Calculated properties

crystal & space group & system & functional & remark & result \\
\hline
manganese iron germanide (MnFe6Ge6) & P6/mmm & (10-11)-oriented surface, 7.5 Å slab & r2SCAN & - & magnetic moment 1.5 μB/atom \\
Cd4SeTe2S & Pm & - & LDA & - & cell volume per atom 30 Å³/atom \\
triclinic La2W2O9 & - & substitutional Rh impurity at the W site (6-fold site), 1 of 4 replaced & PBEsol & - & net μ_spin per cell 3 μ_B; max. atomic spin moment ms 1.096 μ_B \\
ScNi4As2 & P42/mnm & neutral As vacancy, 28-atom cell, from the pure elements & HSE06 & doubtful: it includes the strain energy of another functional's geometry & formation enthalpy 3.2 eV \\
TiTa2NbMo4 & R-3m & (11-20) surface, 9.0 Å film & HSE06 & doubtful: it includes the strain energy of another functional's geometry & surface energy γ 2.7 J/m2 \\
CaScPt2Al intermetallic & I-4m2 & neutral Al vacancy, supercell of 45 atoms & TASK & - & density of states within about 0.4 eV of the Fermi energy 0.483 states/eV per atom \\
scandium germanide (ScGe2) & Cmcm & (0 0 1)-oriented surface, 5.7 Å slab & r2SCAN & - & work function Φ 3.9 eV \\
Ag5Pd3 intermetallic & C2/m & - & r2SCAN+D3(BJ)-ATM & - & density of states within about 0.4 eV of the Fermi energy 0.354 states/eV per atom \\